PBEsol gives AlN2Sc (Cm, no. 8) ((010) in-plane biaxial strain of -1%) a hole eff. mass (directional harmonic avg.) of 2.815 m_e. WC predicts that 18R-ZnS (R3m) (-1% uniaxial strain along [0001]) has a hole eff. mass (directional harmonic avg.) of 0.401 m_e. Experiment gives unstrained ZnS (phase not stated) a hole mass of 0.59 m_e. LDA gives Cl6TeTl2 (Fm-3m, no. 225) (biaxially strained by +1.5% in the (001) plane, cell otherwise fixed) (remark: doubtful) a hole eff. mass (directional harmonic avg.) of 3.018 m_e. r²SCAN gives Ce3O8Zr (P4/mmm, no. 123) (remark: doubtful) a hole eff. mass (directional harmonic avg.) of 1.434 m_e. LDA predicts that a 2D sheet of CdO4Sn3 (remark: doubtful) has a hole eff. mass (directional harmonic avg.) of 3.394 m_e. PBE predicts that LaO6Sn2Ta (Pmm2, no. 25) has a hole eff. mass (directional harmonic avg.) of 0.681 m_e. r²SCAN predicts that Cl7Ga4 (R-3m, no. 166) (pressure: 4 GPa) has a hole eff. mass (directional harmonic avg.) of 2.062 m_e. PBE gives Al7As3InP5 (Cm, no. 8) a hole eff. mass (directional harmonic avg.) of 0.302 m_e. PBEsol predicts that LiNaNb2O6 (R3, no. 146) ((11-20) in-plane biaxial strain of -2%) (remark: doubtful) has a hole eff. mass (directional harmonic avg.) of 2.630 m_e. PBEsol gives BN2Sc (P3m1, no. 156) (with the lattice vectors of InBN2) a hole eff. mass (directional harmonic avg.) of 0.921 m_e. PBEsol predicts that HfNNbO3 (P2_1, no. 4) (biaxially strained by -1.5% in the (001) plane, cell otherwise fixed) (remark: doubtful) has a hole eff. mass (directional harmonic avg.) of 1.629 m_e. PBE gives AsCa3O8P (R3m, no. 160) (uniaxial strain ε = +1% along [11-20]) (remark: doubtful) a hole eff. mass (directional harmonic avg.) of 2.658 m_e. LDA predicts that CdPbSSe (R3m, no. 160) has a hole eff. mass (directional harmonic avg.) of 0.437 m_e. r²SCAN predicts that N3PZr (Amm2, no. 38) (remark: doubtful) has a hole eff. mass (directional harmonic avg.) of 0.899 m_e. PBE gives GaInP2 (R3m, no. 160) a hole eff. mass (directional harmonic avg.) of 0.155 m_e. PBEsol predicts that Na6NI3 (Fm-3m) has a hole eff. mass (directional harmonic avg.) of 3.661 m_e.